Calculations on an O atom (of a hydroxyl; neighbours In at 2.11 Å (which has 4 O), In at 2.13 Å (5 O); H at 0.964 Å; 0.96 Å from the defect) at an O vacancy holding two H (charge +2; as one H on metal and a hydroxyl; the missing O was bonded to 2 In and 2 Zn; nearest metals In at 2.0 Å, In at 2.2 Å, Zn at 2.2 Å, Zn at 2.3 Å and Ga at 3.4 Å) in InGaZnO$_4$ (amorphous, low density, 5.24 g/cm³) with HSE06 on r2SCAN geometries (remark: such values missed their lab check; a learned potential made the glass) yield an electric quadrupole coupling constant C_Q of the O-17 nucleus of -6.88 MHz and an asymmetry parameter of the nuclear quadrupole interaction of 0.43.